{"formula": "YOBr", "sg": "P4/nmm", "xc": "r²SCAN", "theoretical density [g/cm³]": 4.849, "mean distance to the closest neighbouring atom [Å]": 2.544, "unit-cell parameter a [Å]": 3.840, "lattice constant c [Å]": 8.584, "Y-site bond length averaged over the 4 nearest neighbours [Å]": 2.226, "lab value": "a = 3.838, c = 8.241 Å"}
{"formula": "ZnCdC2N4", "sg": "R-3m", "case": "1 + 1 superlattice", "xc": "r²SCAN", "theoretical density [g/cm³]": 4.483, "mean distance to the closest neighbouring atom [Å]": 1.492, "unit-cell parameter a [Å]": 3.390, "lattice constant c [Å]": 28.78, "average nearest-neighbor distance around Cd (CN = 6) [Å]": 2.336, "average nearest-neighbor distance around Zn (CN = 6) [Å]": 2.227}
{"formula": "NaTe", "sg": "P-1", "xc": "r²SCAN", "theoretical density [g/cm³]": 3.511, "mean distance to the closest neighbouring atom [Å]": 2.991, "unit-cell parameter a [Å]": 5.226, "unit-cell parameter b [Å]": 5.456, "lattice constant c [Å]": 6.182, "mean distance between the Te site and its first-shell neighbors [Å]": 2.852}
{"formula": "KRbH2F4", "sg": "I422", "xc": "HSE", "theoretical density [g/cm³]": 2.800, "mean distance to the closest neighbouring atom [Å]": 1.567, "unit-cell parameter a [Å]": 5.819, "lattice constant c [Å]": 7.094, "Rb-site bond length averaged over the 8 nearest neighbours [Å]": 2.869}
{"formula": "YGa2Cu3O6", "sg": "C2/m", "xc": "HSE", "theoretical density [g/cm³]": 5.778, "mean distance to the closest neighbouring atom [Å]": 1.908, "unit-cell parameter a [Å]": 5.456, "unit-cell parameter b [Å]": 9.451, "lattice constant c [Å]": 6.022, "β angle of the conventional unit cell [degrees]": 107.6}
{"formula": "Fr2K4I4BrCl", "sg": "Cm", "xc": "r²SCAN", "theoretical density [g/cm³]": 3.700, "mean distance to the closest neighbouring atom [Å]": 3.467, "unit-cell parameter a [Å]": 26.62, "unit-cell parameter b [Å]": 5.018, "lattice constant c [Å]": 8.714, "β angle of the conventional unit cell [degrees]": 109.1}
{"formula": "ScYN2", "sg": "P-3m1", "xc": "r²SCAN", "theoretical density [g/cm³]": 5.149, "mean distance to the closest neighbouring atom [Å]": 2.347, "unit-cell parameter a [Å]": 3.330, "lattice constant c [Å]": 16.31, "Y-site bond length averaged over the 6 nearest neighbours [Å]": 2.401}
{"formula": "Rb2Li2TeSe", "sg": "Imma", "xc": "HSE", "theoretical density [g/cm³]": 3.646, "mean distance to the closest neighbouring atom [Å]": 2.986, "unit-cell parameter a [Å]": 6.763, "unit-cell parameter b [Å]": 6.800, "lattice constant c [Å]": 15.50, "average nearest-neighbor distance around Te (CN = 4) [Å]": 2.891}
{"formula": "TlMgRhI6", "sg": "P312", "xc": "HSE", "theoretical density [g/cm³]": 5.123, "mean distance to the closest neighbouring atom [Å]": 2.800, "unit-cell parameter a [Å]": 7.269, "lattice constant c [Å]": 7.741, "Mg-site bond length averaged over the 6 nearest neighbours [Å]": 2.900}
{"formula": "RbCdAsF6", "sg": "P312", "xc": "r²SCAN", "theoretical density [g/cm³]": 3.742, "mean distance to the closest neighbouring atom [Å]": 2.167, "unit-cell parameter a [Å]": 5.819, "lattice constant c [Å]": 5.853, "As-site bond length averaged over the 6 nearest neighbours [Å]": 2.061}
{"formula": "Ca2La4Sn2PN", "sg": "I4/mmm", "xc": "r²SCAN", "theoretical density [g/cm³]": 5.220, "mean distance to the closest neighbouring atom [Å]": 2.754, "unit-cell parameter a [Å]": 7.555, "lattice constant c [Å]": 10.23, "P-site bond length averaged over the 6 nearest neighbours [Å]": 2.764}
{"formula": "NaIrF6", "sg": "R-3", "case": "-1.5% uniaxial strain along [1-100]", "xc": "r²SCAN", "theoretical density [g/cm³]": 4.749, "mean distance to the closest neighbouring atom [Å]": 1.934}
{"formula": "Ge3Se4", "sg": "Pbam", "xc": "GGA-PBEsol", "theoretical density [g/cm³]": 5.362, "mean distance to the closest neighbouring atom [Å]": 2.541, "unit-cell parameter a [Å]": 7.778, "unit-cell parameter b [Å]": 11.27, "lattice constant c [Å]": 3.773, "mean distance between the Ge site and its first-shell neighbors [Å]": 2.847}
{"formula": "CuV2Te4", "sg": "C2/m", "xc": "r²SCAN", "theoretical density [g/cm³]": 6.782, "mean distance to the closest neighbouring atom [Å]": 2.701, "unit-cell parameter a [Å]": 14.12, "unit-cell parameter b [Å]": 3.966, "lattice constant c [Å]": 6.707, "β angle of the conventional unit cell [degrees]": 118.2}
{"formula": "Cs3RbAu2P2", "sg": "Pm", "xc": "r²SCAN", "theoretical density [g/cm³]": 5.683, "mean distance to the closest neighbouring atom [Å]": 3.007, "unit-cell parameter a [Å]": 6.502, "unit-cell parameter b [Å]": 6.649, "lattice constant c [Å]": 6.748, "β angle of the conventional unit cell [degrees]": 109.7}
{"formula": "Ge2C", "sg": "I-4m2", "xc": "r²SCAN", "theoretical density [g/cm³]": 5.782, "mean distance to the closest neighbouring atom [Å]": 2.097, "unit-cell parameter a [Å]": 3.479, "lattice constant c [Å]": 14.93, "mean distance between the Ge site and its first-shell neighbors [Å]": 2.146}